r2SCAN+U run on V2InO6 [P-1, #2] finished: mean on site force constant (In) = 205 N/m, mean on site force constant (V) = 488 N/m, mean on site force constant (O) = 230 N/m
HSE06 with spin–orbit coupling run on CdC2O2N2H6I2 [P-1, #2], electrons as charge carriers finished: Seebeck coefficient at 900 K (doping 1e+18 per cm³) = -724 μV/K, Seebeck coefficient at 900 K (doping 1e+19 per cm³) = -526 μV/K, Seebeck coefficient at 900 K (doping 1e+20 per cm³) = -328 μV/K, Seebeck coefficient at 900 K (doping 1e+21 per cm³) = -135 μV/K
HSE06 run on SnBaTeO6 [P312, #149] finished: electronic permittivity = 3.12, refractive index = 1.77, birefringence = 0.125, reflectance below the gap = 0.077, electronic polarisability = 14.2 Å³ per formula unit
r2SCAN with spin–orbit coupling run on 1T-PtS2, electrons as charge carriers (remark: The undoped crystal's own electrons and holes change the coefficient by 10 μV/K or more up to 10¹⁹ per cm³ at 900 K, and the second set's often at heavier doping and lower temperature too. Those values hang on the gap, and on giving electrons and holes the same relaxation time. r2SCAN usually makes a gap too narrow. HSE06 gives these bands a gap of 1.29 eV) finished: Seebeck coefficient at 900 K (doping 1e+18 per cm³) = -283 μV/K, Seebeck coefficient at 900 K (doping 1e+19 per cm³) = -531 μV/K, Seebeck coefficient at 900 K (doping 1e+20 per cm³) = -383 μV/K, Seebeck coefficient at 900 K (doping 1e+21 per cm³) = -201 μV/K
r2SCAN run on BiGd3O3 [C2/m, #12] (remark: may be too low, without LO-TO splitting) finished: highest phonon frequency = 548 cm-1
r2SCAN run on TaTiLaO6 [Pna21, #33] finished: switching barrier upper bound = 51.5 meV/atom, polar well depth upper bound = 51.5 meV/atom, ideal switching field upper bound = 785 MV/cm, non-polar reference's energy above the crystal = 51.5 meV/atom
r2SCAN run on Nd4Si2O7Se3 [I41/amd] finished: rms displacement at 298 K (Nd, c) = 0.072 Å, rms displacement at 298 K (Nd, perpendicular to c) = 0.079 Å, rms displacement at 298 K (Si, c) = 0.072 Å, rms displacement at 298 K (Si, perpendicular to c) = 0.063 Å, rms displacement at 298 K (O, c) = 0.085 Å, rms displacement at 298 K (O, perpendicular to c) = 0.092 Å
r2SCAN run on calcium ferrite-type Sc2SrO4 finished: highest phonon frequency = 668 cm-1, highest longitudinal phonon frequency at gamma = 668 cm-1, mean phonon frequency = 333 cm-1, Debye temperature of the mean phonon frequency = 639 K, widest phonon gap = 0 cm-1, zero point energy = 61.9 meV/atom
r2SCAN run on GaAl3O6 [P-1], at 300 K finished: lattice thermal conductivity (a) = 22 W/(m K), lattice thermal conductivity (b) = 25 W/(m K), lattice thermal conductivity (c) = 19 W/(m K)
r2SCAN+U+rVV10 run on CrInCl6 [C2, #5], calculated at 600 K finished: frequency below which heat is carried (50%) = 39 cm-1, frequency below which heat is carried (90%) = 86 cm-1
r2SCAN run on D022 Al3Nb, aluminum 2p core state, reference: aluminium, in space group 225 finished: binding energy from the Fermi level = 72.39 eV, binding energy shift = -0.31 eV, initial state part of the shift = -0.69 eV, screening part of the shift = 0.38 eV
r2SCAN run on W2Gd2O9 [P-1, #2] finished: rms displacement along one axis at 298 K (Gd) = 0.074 Å, rms displacement along one axis at 298 K (W) = 0.061 Å, rms displacement along one axis at 298 K (O) = 0.088 Å